Relaxed structures from a DFT study of W on Ge's site at the 90° Shockley partial in Ge (Fd-3m)

They can include metastable forms and reference structures, such as a clean host or a free molecule. Learned potentials proposed many of the starting structures, and made any amorphous part.

The defect in the dipole's cell (Ge575W), relaxed in r2SCAN:
576
Lattice="19.6782 -19.7375 0.0104 21.9969 19.7375 -0.0297 0 0 16.0607" pbc="T T T"
Ge 20.499 -16.859 0.027
Ge 22.781 -16.026 0.02
Ge 15.735 -13.559 0.02
Ge 22.688 -13.57 0.012
Ge 18.055 -12.736 0.019
Ge 24.966 -12.711 0.006
Ge 11.016 -10.279 0.017
Ge 18.024 -10.266 0.012
Ge 24.932 -10.273 -0.001
Ge 20.347 -9.449 0.007
Ge 20.38 -6.985 0.006
Ge 29.534 -6.281 -0.009
Ge 15.738 -6.152 0.002
Ge 22.706 -6.162 -0.001
Ge 8.611 -6.144 0.013
Ge 8.525 -3.668 0.003
Ge 15.841 -3.683 0.001
Ge 22.82 -3.699 -0.001
Ge 36.257 -3.725 0.04
Ge 31.811 -3.136 0.005
Ge 3.818 -2.881 0.029
Ge 18.215 -2.874 -0.001
Ge 18.539 -0.423 0.007
Ge 20.879 0.418 -0.011
Ge 35.508 2.84 0.029
Ge 7.674 2.914 -0.002
Ge 21.169 2.871 -0.002
Ge 14.364 3.018 0.014
Ge 30.664 3.596 0.018
Ge 23.52 3.695 -0.002
Ge 37.821 3.708 0.008
Ge 16.668 3.765 -0.001
Ge 30.675 6.1 0
Ge 16.724 6.202 0.001
Ge 23.62 6.158 -0.004
Ge 19.028 7.011 -0.005
Ge 25.964 6.964 -0.001
Ge 33.017 6.959 -0.004
Ge 25.987 9.435 -0.002
Ge 19.043 9.461 0.001
Ge 14.453 10.253 0.008
Ge 21.348 10.284 -0.006
Ge 28.32 10.253 0.01
Ge 14.417 12.686 0.033
Ge 21.305 12.742 -0.002
Ge 28.29 12.733 -0.001
Ge 16.685 13.557 0.012
Ge 23.612 13.562 -0.005
Ge 23.51 16.022 0
Ge 18.851 16.855 0.014
Ge 3.483 -0.418 0.093
Ge 38.165 -0.427 0.061
Ge 1.114 0.412 0.052
Ge 7.948 0.446 0.079
Ge 35.775 0.362 0.143
Ge 31.833 -0.73 0.217
Ge 13.931 0.64 0.273
Ge 11.609 0.647 1.305
Ge 11.047 2.999 1.841
Ge 12.2 -6.079 1.946
Ge 12.235 -3.575 1.877
Ge 24.386 0.395 1.929
Ge 8.716 7.058 1.935
Ge 17.042 -16.845 2.038
Ge 19.339 -16.012 2.034
Ge 19.236 -13.554 2.025
Ge 26.123 -13.533 1.999
Ge 14.543 -12.75 2.029
Ge 21.539 -12.731 2.018
Ge 14.521 -10.265 2.015
Ge 21.505 -10.273 2.012
Ge 28.371 -10.259 1.975
Ge 30.686 -9.507 1.994
Ge 9.844 -9.432 2.03
Ge 16.857 -9.444 2.022
Ge 23.809 -9.44 2.009
Ge 30.668 -7.091 1.995
Ge 16.886 -6.968 2.022
Ge 23.841 -6.986 2.006
Ge 9.845 -6.923 2.016
Ge 19.231 -6.161 2.015
Ge 26.154 -6.171 1.992
Ge 5.026 -3.692 2.041
Ge 19.34 -3.695 2.016
Ge 26.259 -3.713 1.991
Ge 21.691 -2.87 2.002
Ge 28.58 -2.908 2.018
Ge 35.097 -2.86 2.039
Ge 7.349 -2.829 2.048
Ge 14.682 -2.814 1.986
Ge 29.293 -0.505 2.006
Ge 22.001 -0.417 1.986
Ge 17.501 0.424 2.034
Ge 39.344 0.427 2.014
Ge 31.896 2.735 2.006
Ge 24.69 2.85 1.986
Ge 4.262 2.883 2.021
Ge 17.728 2.882 2.011
Ge 27.094 3.622 1.978
Ge 20.051 3.707 2.005
Ge 34.269 3.653 2.028
Ge 6.508 3.763 1.983
Ge 13.277 3.896 1.994
Ge 27.146 6.108 1.989
Ge 34.206 6.138 2.009
Ge 20.151 6.166 2.002
Ge 13.301 6.301 2.005
Ge 29.507 6.907 2.027
Ge 15.609 7.038 2.007
Ge 22.473 6.992 2
Ge 29.518 9.417 2.014
Ge 15.606 9.467 2.015
Ge 22.5 9.455 2.003
Ge 17.896 10.292 2.005
Ge 24.823 10.275 2.002
Ge 17.849 12.739 2.009
Ge 24.791 12.743 2.005
Ge 20.139 13.563 2.005
Ge 27.112 13.576 2.006
Ge 20.029 16.015 2.005
Ge 22.313 16.847 2.003
Ge 21.995 19.309 2.016
Ge 32.943 -6.261 2.057
Ge 32.89 -3.828 2.084
Ge 34.352 -0.461 2.099
Ge 15.185 -0.384 2.083
Ge 4.659 0.431 2.099
Ge 7.076 -0.358 2.203
W 31.813 0.283 2.374
Ge 11.743 -0.357 3.611
Ge 11.129 -2.764 3.912
Ge 25.459 -0.437 3.942
Ge 27.823 0.321 3.864
Ge 35.826 0.401 3.939
Ge 9.89 3.849 3.862
Ge 9.875 6.272 3.918
Ge 20.51 -16.85 4.043
Ge 22.79 -16.012 4.038
Ge 15.745 -13.559 4.034
Ge 22.691 -13.56 4.026
Ge 18.063 -12.735 4.033
Ge 24.979 -12.731 4.017
Ge 11.01 -10.291 4.036
Ge 18.031 -10.27 4.025
Ge 24.94 -10.287 4.012
Ge 20.352 -9.452 4.02
Ge 27.233 -9.47 3.992
Ge 13.34 -9.42 4.015
Ge 20.385 -6.991 4.016
Ge 27.235 -7.042 4.001
Ge 13.354 -6.916 3.99
Ge 29.546 -6.315 4.005
Ge 22.705 -6.162 4.011
Ge 8.681 -6.055 4.034
Ge 15.718 -6.125 4.028
Ge 29.561 -3.911 4.008
Ge 22.818 -3.705 4.002
Ge 36.279 -3.719 4.021
Ge 15.794 -3.644 4.033
Ge 8.666 -3.533 4.028
Ge 3.79 -2.889 4.038
Ge 18.191 -2.86 4.024
Ge 25.144 -2.885 3.991
Ge 3.462 -0.425 4.048
Ge 38.211 -0.418 3.994
Ge 1.13 0.423 4.03
Ge 20.89 0.417 4.022
Ge 28.212 2.766 4.011
Ge 14.3 2.907 3.978
Ge 21.182 2.872 4.006
Ge 35.525 2.865 4.022
Ge 7.623 3.013 4.017
Ge 16.613 3.712 4.012
Ge 23.535 3.693 3.99
Ge 37.838 3.712 4.015
Ge 30.681 6.021 4.04
Ge 16.702 6.166 4.011
Ge 23.632 6.161 3.999
Ge 33.01 6.94 4.022
Ge 19.011 6.989 4.007
Ge 25.98 6.969 3.991
Ge 12.163 7.067 4.01
Ge 19.033 9.443 4.006
Ge 12.152 9.485 4.013
Ge 26.006 9.451 4.001
Ge 14.458 10.263 4.022
Ge 21.338 10.272 4.01
Ge 28.345 10.287 4.009
Ge 14.43 12.692 4.041
Ge 21.297 12.73 4.01
Ge 28.337 12.787 4.007
Ge 16.696 13.563 4.011
Ge 23.601 13.552 4.009
Ge 23.491 16.011 4.008
Ge 18.872 16.86 4.007
Ge 31.778 -2.982 4.117
Ge 18.515 -0.408 4.08
Ge 14.041 0.446 4.062
Ge 30.671 3.466 4.096
Ge 8.045 0.624 4.306
Ge 31.276 -0.605 4.691
Ge 10.357 0.636 5.346
Ge 28.968 -0.648 5.775
Ge 10.924 2.977 5.871
Ge 19.231 -13.562 6.044
Ge 26.124 -13.514 6.039
Ge 14.559 -12.732 6.039
Ge 21.534 -12.74 6.037
Ge 14.531 -10.255 6.021
Ge 21.496 -10.283 6.031
Ge 28.387 -10.262 5.994
Ge 23.798 -9.458 6.02
Ge 30.687 -9.465 6.029
Ge 9.839 -9.44 6.042
Ge 16.865 -9.44 6.029
Ge 16.895 -6.972 6.023
Ge 23.819 -7.011 6.02
Ge 30.683 -7.044 6.035
Ge 9.841 -6.934 6.039
Ge 19.238 -6.163 6.021
Ge 26.123 -6.206 6.008
Ge 12.192 -6.087 6.013
Ge 26.19 -3.77 6.009
Ge 5.008 -3.714 6.034
Ge 19.351 -3.701 6.017
Ge 12.22 -3.584 5.988
Ge 28.492 -3.023 5.992
Ge 21.701 -2.871 6.01
Ge 35.174 -2.891 6.042
Ge 7.31 -2.824 6.025
Ge 22.022 -0.42 6.009
Ge 34.938 -0.418 6.03
Ge 24.372 0.412 5.967
Ge 39.363 0.423 6.002
Ge 4.269 2.898 6.035
Ge 17.716 2.874 6.021
Ge 24.663 2.865 6.003
Ge 13.237 3.738 5.995
Ge 20.049 3.699 6.01
Ge 27.042 3.662 5.992
Ge 34.324 3.676 6.048
Ge 6.521 3.789 6.045
Ge 27.127 6.135 6.004
Ge 13.271 6.183 6
Ge 20.149 6.162 6.013
Ge 34.236 6.151 6.028
Ge 29.487 6.923 6.02
Ge 8.734 7.043 5.953
Ge 15.575 6.993 6.016
Ge 22.475 6.981 6.008
Ge 15.59 9.436 6.025
Ge 22.499 9.445 6.012
Ge 29.509 9.427 6.013
Ge 17.888 10.263 6.01
Ge 24.823 10.26 6.01
Ge 17.852 12.712 6.006
Ge 24.784 12.729 6.012
Ge 20.139 13.559 6.017
Ge 27.103 13.557 6.012
Ge 20.037 16.016 6.015
Ge 22.323 16.851 6.017
Ge 22.04 19.321 6.017
Ge 17.031 -16.852 6.059
Ge 19.331 -16.023 6.054
Ge 32.973 -6.242 6.059
Ge 32.953 -3.812 6.09
Ge 14.636 -2.813 6.066
Ge 6.796 -0.386 6.136
Ge 4.491 0.43 6.08
Ge 17.333 0.43 6.089
Ge 32.016 2.77 6.14
Ge 14.905 -0.346 6.2
Ge 32.644 0.359 6.455
Ge 10.223 -0.391 7.628
Ge 27.922 0.335 7.828
Ge 10.847 -2.803 7.92
Ge 25.512 -0.436 7.944
Ge 9.891 3.836 7.912
Ge 22.698 -13.56 8.044
Ge 24.976 -12.697 8.038
Ge 18.024 -10.266 8.043
Ge 24.948 -10.255 8.031
Ge 13.346 -9.449 8.029
Ge 20.346 -9.448 8.038
Ge 27.249 -9.439 8.002
Ge 13.379 -6.961 8.004
Ge 20.375 -6.986 8.035
Ge 27.267 -7 8.015
Ge 15.734 -6.155 8.032
Ge 22.699 -6.164 8.027
Ge 29.574 -6.202 8.035
Ge 8.608 -6.143 8.043
Ge 29.607 -3.758 8.036
Ge 36.316 -3.789 8.019
Ge 8.521 -3.667 8.034
Ge 15.839 -3.685 8.03
Ge 22.805 -3.702 8.025
Ge 18.213 -2.875 8.025
Ge 25.135 -2.882 8.01
Ge 18.544 -0.424 8.029
Ge 38.338 -0.431 8.037
Ge 20.885 0.418 8.002
Ge 36.037 0.389 8.024
Ge 28.216 2.8 7.976
Ge 7.672 2.914 8.029
Ge 21.168 2.872 8.022
Ge 14.367 3.016 8.042
Ge 30.627 3.583 8.048
Ge 23.519 3.694 8.014
Ge 37.833 3.715 8.046
Ge 16.67 3.764 8.026
Ge 30.657 6.083 8.032
Ge 16.726 6.201 8.024
Ge 23.62 6.157 8.019
Ge 9.867 6.257 7.962
Ge 33.001 6.941 8.027
Ge 12.167 7.029 8.002
Ge 19.031 7.012 8.021
Ge 25.964 6.961 8.018
Ge 12.16 9.449 8.005
Ge 25.985 9.433 8.023
Ge 19.044 9.463 8.023
Ge 28.32 10.244 8.027
Ge 14.457 10.255 8.033
Ge 21.351 10.28 8.022
Ge 21.307 12.738 8.024
Ge 28.288 12.729 8.022
Ge 16.715 13.514 8.017
Ge 23.613 13.56 8.024
Ge 23.509 16.021 8.026
Ge 18.888 16.839 8.029
Ge 20.51 -16.854 8.062
Ge 22.79 -16.018 8.054
Ge 15.74 -13.557 8.053
Ge 18.058 -12.732 8.052
Ge 11.01 -10.291 8.052
Ge 31.915 -2.991 8.142
Ge 3.817 -2.882 8.058
Ge 3.49 -0.417 8.129
Ge 1.128 0.417 8.095
Ge 7.941 0.446 8.112
Ge 35.533 2.829 8.059
Ge 14.429 12.689 8.055
Ge 13.935 0.639 8.303
Ge 32.486 -0.662 8.71
Ge 11.612 0.645 9.334
Ge 34.765 -0.632 9.833
Ge 12.236 -3.574 9.907
Ge 11.049 2.997 9.87
Ge 26.124 -13.534 10.03
Ge 21.538 -12.733 10.049
Ge 14.503 -10.294 10.045
Ge 21.503 -10.276 10.042
Ge 28.375 -10.259 10.005
Ge 30.689 -9.51 10.021
Ge 23.805 -9.443 10.039
Ge 30.679 -7.094 10.021
Ge 23.83 -6.991 10.034
Ge 9.843 -6.922 10.046
Ge 19.22 -6.168 10.044
Ge 26.14 -6.176 10.021
Ge 12.199 -6.079 9.976
Ge 19.328 -3.7 10.046
Ge 26.227 -3.722 10.02
Ge 35.214 -3.022 10.05
Ge 21.676 -2.874 10.03
Ge 28.538 -2.922 10.046
Ge 14.684 -2.813 10.017
Ge 28.766 -0.456 9.962
Ge 21.977 -0.419 10.016
Ge 24.347 0.404 9.961
Ge 17.733 2.883 10.04
Ge 24.666 2.857 10.017
Ge 34.172 3.533 10.044
Ge 27.06 3.638 10.009
Ge 20.056 3.707 10.036
Ge 6.508 3.761 10.015
Ge 13.279 3.893 10.023
Ge 27.134 6.12 10.021
Ge 34.161 6.057 10.031
Ge 20.151 6.168 10.033
Ge 13.304 6.296 10.032
Ge 15.614 7.03 10.031
Ge 22.476 6.988 10.031
Ge 8.716 7.058 9.964
Ge 29.508 9.427 10.039
Ge 15.613 9.456 10.035
Ge 22.499 9.453 10.035
Ge 17.903 10.283 10.036
Ge 24.823 10.27 10.033
Ge 17.859 12.727 10.04
Ge 24.788 12.74 10.037
Ge 20.146 13.556 10.036
Ge 27.11 13.571 10.034
Ge 20.04 16.006 10.036
Ge 22.319 16.845 10.037
Ge 17.049 -16.851 10.072
Ge 19.342 -16.015 10.069
Ge 19.236 -13.557 10.056
Ge 14.506 -12.791 10.056
Ge 16.841 -9.461 10.052
Ge 9.839 -9.431 10.058
Ge 16.876 -6.981 10.052
Ge 32.967 -6.305 10.103
Ge 32.958 -3.887 10.132
Ge 5.021 -3.695 10.072
Ge 7.344 -2.83 10.08
Ge 15.194 -0.383 10.114
Ge 4.649 0.429 10.143
Ge 17.514 0.425 10.065
Ge 39.36 0.422 10.066
Ge 31.707 2.764 10.122
Ge 4.262 2.882 10.056
Ge 29.492 6.924 10.052
Ge 22.007 19.307 10.064
Ge 7.069 -0.36 10.239
Ge 31.052 0.362 10.348
Ge 11.748 -0.357 11.64
Ge 11.13 -2.764 11.942
Ge 35.737 0.354 11.942
Ge 9.89 3.845 11.891
Ge 9.874 6.266 11.946
Ge 24.975 -12.737 12.047
Ge 24.934 -10.294 12.041
Ge 20.342 -9.461 12.049
Ge 27.226 -9.479 12.019
Ge 13.337 -9.423 12.043
Ge 27.224 -7.053 12.026
Ge 20.375 -6.999 12.045
Ge 13.353 -6.918 12.018
Ge 29.534 -6.33 12.02
Ge 22.693 -6.169 12.039
Ge 29.554 -3.927 12.023
Ge 22.796 -3.711 12.033
Ge 25.115 -2.889 12.021
Ge 25.357 -0.432 12.011
Ge 38.151 -0.439 12.014
Ge 27.673 0.367 11.974
Ge 35.485 2.83 12.03
Ge 14.302 2.907 12.008
Ge 21.182 2.872 12.044
Ge 7.624 3.009 12.047
Ge 16.616 3.712 12.043
Ge 23.535 3.691 12.035
Ge 37.808 3.687 12.034
Ge 16.704 6.166 12.042
Ge 23.631 6.16 12.037
Ge 33 6.932 12.045
Ge 19.012 6.991 12.042
Ge 25.979 6.967 12.034
Ge 12.163 7.057 12.036
Ge 19.031 9.447 12.047
Ge 12.154 9.472 12.037
Ge 26.005 9.45 12.037
Ge 21.338 10.271 12.045
Ge 28.341 10.292 12.041
Ge 21.293 12.73 12.05
Ge 28.335 12.79 12.038
Ge 23.598 13.551 12.045
Ge 23.485 16.009 12.047
Ge 18.885 16.848 12.046
Ge 20.506 -16.856 12.078
Ge 22.787 -16.017 12.071
Ge 15.727 -13.581 12.059
Ge 22.687 -13.566 12.057
Ge 18.048 -12.751 12.059
Ge 11.008 -10.296 12.06
Ge 18.021 -10.283 12.054
Ge 8.68 -6.053 12.064
Ge 15.717 -6.127 12.058
Ge 36.317 -3.771 12.087
Ge 15.794 -3.645 12.065
Ge 8.666 -3.533 12.058
Ge 31.786 -3.037 12.125
Ge 3.785 -2.894 12.075
Ge 18.191 -2.86 12.058
Ge 3.446 -0.43 12.096
Ge 18.521 -0.408 12.118
Ge 1.105 0.416 12.091
Ge 14.045 0.446 12.092
Ge 20.901 0.416 12.069
Ge 28.166 2.802 12.057
Ge 30.597 3.588 12.146
Ge 30.646 6.089 12.093
Ge 14.468 10.223 12.052
Ge 14.45 12.639 12.072
Ge 16.71 13.524 12.06
Ge 8.047 0.621 12.337
Ge 31.204 -0.684 12.579
Ge 10.361 0.635 13.375
Ge 28.956 -0.664 13.772
Ge 10.926 2.977 13.901
Ge 14.53 -10.257 14.048
Ge 28.379 -10.276 14.02
Ge 23.791 -9.466 14.048
Ge 30.668 -7.072 14.048
Ge 23.81 -7.017 14.046
Ge 26.113 -6.214 14.032
Ge 12.193 -6.085 14.042
Ge 26.169 -3.775 14.029
Ge 12.222 -3.583 14.017
Ge 28.472 -3.044 13.999
Ge 21.701 -2.871 14.049
Ge 13.238 3.738 14.026
Ge 20.049 3.699 14.047
Ge 13.27 6.183 14.031
Ge 20.148 6.162 14.048
Ge 8.731 7.032 13.98
Ge 22.474 6.981 14.045
Ge 22.499 9.445 14.048
Ge 24.822 10.26 14.046
Ge 24.785 12.729 14.046
Ge 27.104 13.556 14.046
Ge 17.004 -16.864 14.083
Ge 19.312 -16.035 14.08
Ge 19.219 -13.573 14.071
Ge 26.121 -13.521 14.068
Ge 14.555 -12.736 14.064
Ge 21.525 -12.749 14.065
Ge 21.488 -10.291 14.059
Ge 30.681 -9.487 14.05
Ge 9.84 -9.436 14.069
Ge 16.864 -9.443 14.058
Ge 16.895 -6.973 14.053
Ge 9.843 -6.932 14.067
Ge 32.971 -6.309 14.074
Ge 19.238 -6.164 14.053
Ge 32.94 -3.897 14.07
Ge 5.009 -3.715 14.067
Ge 19.351 -3.702 14.052
Ge 35.14 -2.923 14.072
Ge 7.311 -2.825 14.056
Ge 14.637 -2.812 14.097
Ge 34.869 -0.457 14.089
Ge 22.026 -0.421 14.073
Ge 4.495 0.427 14.112
Ge 17.334 0.431 14.124
Ge 24.38 0.409 14.069
Ge 39.242 0.401 14.066
Ge 31.987 2.822 14.116
Ge 4.269 2.893 14.066
Ge 17.715 2.876 14.055
Ge 24.664 2.864 14.056
Ge 27.044 3.66 14.066
Ge 34.315 3.677 14.066
Ge 6.52 3.784 14.075
Ge 27.128 6.137 14.055
Ge 34.232 6.153 14.05
Ge 15.577 6.986 14.052
Ge 29.475 6.963 14.073
Ge 15.593 9.426 14.065
Ge 29.502 9.452 14.057
Ge 17.885 10.267 14.059
Ge 17.844 12.718 14.072
Ge 20.131 13.564 14.058
Ge 20.026 16.023 14.067
Ge 22.313 16.851 14.061
Ge 21.967 19.313 14.068
Ge 6.799 -0.388 14.168
Ge 14.905 -0.345 14.232
Ge 32.564 0.399 14.223
Ge 10.227 -0.391 15.656
Ge 10.85 -2.803 15.95
Ge 9.892 3.836 15.942
Ge 27.231 -9.47 16.028
Ge 13.382 -6.955 16.033
Ge 27.232 -7.041 16.039
Ge 29.516 -3.862 16.046
Ge 25.155 -2.874 16.047
Ge 25.623 -0.441 16.013
Ge 28.125 0.268 15.985
Ge 28.27 2.761 16.023
Ge 9.866 6.257 15.992
Ge 12.165 7.031 16.033
Ge 12.155 9.451 16.037
Ge 13.353 -9.441 16.057
